Compound; Symmetry; System; Theory; Remark; Surface formation energy [J m-2]
tetragonal Cr4V5Zn(110) surface; P4/mmm; film thickness 4.1 Å; PBEsol; -; 2.9
Rh4InSe8; F-43m; (001) surface, 5.3 Å film; LDA; doubtful: it includes the strain energy of another functional's geometry; 0.5
monoclinic GeN2Sr(001) surface; P21/c; film thickness 5.2 Å; r2SCAN; -; 1.3
orthorhombic Au2S4SnSr(010) surface; I222; film thickness 19.0 Å; PET-OMat-S (machine-learned potential); -; 0.3
Ti2GaC; R-3m; (11-20) surface, 9.1 Å film; LDA; doubtful: it includes the strain energy of another functional's geometry; 2.7
tetragonal IrPd8(001) surface; I4/mmm; film thickness 7.7 Å; BLYP; doubtful: it includes the strain energy of another functional's geometry; 1.2
Rh3Sn; P63/mmc; (10-10) surface, 14.5 Å film; r2SCAN+SOC; -; 1.4
hexagonal BCNa(11-20) surface; P63/mmc; film thickness 8.4 Å; r2SCAN; -; 1.4
tetragonal Fe3Mn3Ni4(110) surface; P4/mmm; film thickness 6.9 Å; HSE06; doubtful: it includes the strain energy of another functional's geometry; 1.1
tetragonal Au4Nb(100) surface; I4/m; film thickness 9.6 Å; MS-PBEl; doubtful: it includes the strain energy of another functional's geometry; 1.6
Sc4Zr; I4/m; (110) surface, 15.2 Å film; r2SCAN+SOC; doubtful: it includes the strain energy of another functional's geometry; 1.3
scheelite ErO4V(001) surface; -; film thickness 5.5 Å; PET-OMat-S (machine-learned potential); -; 0.6
orthorhombic AlGaIn3Sb5(100) surface; Imm2; film thickness 9.0 Å; vdW-DF3-opt1; doubtful: it includes the strain energy of another functional's geometry; 0.5
hexagonal SeZr2(11-20) surface; P63/mmc; film thickness 6.9 Å; BEEF-vdW; doubtful: it includes the strain energy of another functional's geometry; 1.5
hexagonal CN2Nb2W(11-20) surface; P-6m2; film thickness 7.3 Å; r2SCAN+SOC; doubtful: it includes the strain energy of another functional's geometry; 2.9
tetragonal HfNb2Si2Zr(100) surface; I4mm; film thickness 7.6 Å; vdW-DF3-opt1; doubtful: it includes the strain energy of another functional's geometry; 2.6